{"compound": "CuCdZnAlTe4", "space_group": "I-4", "system": "carriers: electrons", "method": "a thermal average over PBEsol's bands (fitted to HSE06's)", "m*_cond (electrons, HSE06 bands) [m0]": 0.139}